DFT results

Co_Cd in Ag2 Cd1 O4 [I4₁/a, tetragonal] was studied in r2SCAN with HSE06 band edges (remark: further charges may be stable), where its zero phonon line (hole capture at charge 0) equals 1.34 eV, its relaxation energy (hole capture at charge 0) equals 0.20 eV, its mean phonon energy (hole capture at charge 0) equals 37 meV, its lower bound on the Huang Rhys factor (hole capture at charge 0) equals 5.6, its classical barrier to nonradiative capture (hole capture at charge 0) equals 1.56 eV and its emission peak if radiative (hole capture at charge 0) equals 1.13 eV.
Within r2SCAN with HSE06 band edges, Oᵢ in Ge1 O6 Ta2 [Cc, monoclinic] is found to have a zero phonon line (electron capture at charge +2) of 2.03 eV and a relaxation energy (electron capture at charge +2) of 1.55 eV.
C on Si's site in alpha-quartz SiO2 [P3221] was studied in HSE06 hybrid DFT, where its zero phonon line (electron capture at charge +1) equals 7.04 eV, its relaxation energy (electron capture at charge +1) equals 3.05 eV, its mean phonon energy (electron capture at charge +1) equals 62 meV, its lower bound on the Huang Rhys factor (electron capture at charge +1) equals 49.4, its classical barrier to nonradiative capture (electron capture at charge +1) equals 1.30 eV and its emission peak if radiative (electron capture at charge +1) equals 3.98 eV.
Rh_Hf in Hf1 O2 [Pca2₁, orthorhombic] was studied in HSE06 hybrid DFT, where its zero phonon line (hole capture at charge -2) equals 3.59 eV, its relaxation energy (hole capture at charge -2) equals 1.40 eV, its mean phonon energy (hole capture at charge -2) equals 53 meV, its lower bound on the Huang Rhys factor (hole capture at charge -2) equals 26.5, its classical barrier to nonradiative capture (hole capture at charge -2) equals 0.87 eV and its emission peak if radiative (hole capture at charge -2) equals 2.20 eV.
Cl_O in Lu3 O6 Sc1 [R3̄, rhombohedral] (Wyck. 18f, x/a = 0.03, y/b = 0.21, z/c = 0.4) was studied in r2SCAN with HSE06 band edges, where its zero phonon line (hole capture at charge 0) equals 4.97 eV, its relaxation energy (hole capture at charge 0) equals 1.11 eV, its mean phonon energy (hole capture at charge 0) equals 51 meV, its lower bound on the Huang Rhys factor (hole capture at charge 0) equals 21.6, its classical barrier to nonradiative capture (hole capture at charge 0) equals 3.34 eV and its emission peak if radiative (hole capture at charge 0) equals 3.86 eV.
Within r2SCAN with HSE06 band edges, Cd_Ag in Ag3 Cu3 P2 S8 [P1, triclinic] (on the 1a site, fractional coordinates 0.01, 0.47, 0.74) (remark: further charges may be stable) is found to have a zero phonon line (hole capture at charge -1) of 1.88 eV, a relaxation energy (hole capture at charge -1) of 0.53 eV, a mean phonon energy (hole capture at charge -1) of 28 meV, a lower bound on the Huang Rhys factor (hole capture at charge -1) of 18.9, a classical barrier to nonradiative capture (hole capture at charge -1) of 0.85 eV and an emission peak if radiative (hole capture at charge -1) of 1.34 eV.
Nᵢ in A-type La₂O₃ was studied in HSE06 hybrid DFT (remark: further charges may be stable), where its zero phonon line (electron capture at charge 0) equals 2.77 eV, its relaxation energy (electron capture at charge 0) equals 1.21 eV, its mean phonon energy (electron capture at charge 0) equals 85 meV, its classical barrier to nonradiative capture (electron capture at charge 0) equals 0.50 eV, its emission peak if radiative (electron capture at charge 0) equals 1.56 eV and its emission width at 300 K (electron capture at charge 0) equals 0.78 eV.
Within r2SCAN+rVV10 with HSE06 band edges, Cdᵢ in Cd1 Te2 Zn1 [P4̄m2, tetragonal] (remark: further charges may be stable) is found to have a zero phonon line (hole capture at charge +1) of 1.11 eV, a relaxation energy (hole capture at charge +1) of 0.31 eV, a mean phonon energy (hole capture at charge +1) of 17 meV, a lower bound on the Huang Rhys factor (hole capture at charge +1) of 18.5, a classical barrier to nonradiative capture (hole capture at charge +1) of 0.52 eV and an emission peak if radiative (hole capture at charge +1) of 0.80 eV.